Calculated properties

formula & symmetry & functional & remark & one-third of the trace of the high-frequency dielectric tensor & n_avg (long-wavelength limit, mean over directions) \\
\hline
Ag3TeF & R3, #146 & PBEsol & doubtful: two programs disagree under PBEsol & 10.59 & 3.254 \\